crystal  symmetry  method  remark  mixing energy relative to ZrTe and ZrS in the P-6m2 structure [meV atom⁻¹]
Zr3TeS2  R32  DFT (LDA)  doubtful: it includes the strain energy of another functional's geometry  137.3